Calculated properties

Formula  Symmetry  Theory  net magnetic moment μ [μB per atom]
SrSiP2  I-42d  r2SCAN+rVV10  0.00
CaTaN2  R-3m  r2SCAN+rVV10  0.00
ThTe  Fm-3m  DFT (r2SCAN)  0.00
trigonal C1 Lu4 N2 Sn1  P3m1, no. 156  DFT (PBE)  0.00
La2Ir3Al  R-3m  DFT (PBE)  0.00
tetragonal Sc1 Tc1 Zr1  P4/nmm, no. 129  r2SCAN+rVV10  0.00
orthorhombic As1 Mg1 Ni1  Pnma, no. 62  DFT (r2SCAN)  0.00
monoclinic Fe2 Li3 O5  C2/m, no. 12  DFT (r2SCAN)  0.00
rhombohedral Mg1 O3 Ti2  R-3m, no. 166  DFT (r2SCAN)  0.00
tetragonal Al1 Na1 S2  I4/mcm, no. 140  DFT (PBEsol)  0.00
orthorhombic germanium dibromide (GeBr<sub>2</sub>)  Pnma, no. 62  DFT (r2SCAN)  0.00
PbSnF6  R-3  DFT (PBEsol)  0.00
monoclinic H3 La1 O3  C2/m, no. 12  hybrid DFT (HSE06)  0.00
rhombohedral Bi1 Pb1 Th2  R-3m, no. 166  DFT (r2SCAN)  0.00
orthorhombic F2 N1 P1  Cmc2<sub>1</sub>, no. 36  r2SCAN+D4  0.00
CAs2O5  P213  r2SCAN+rVV10  0.00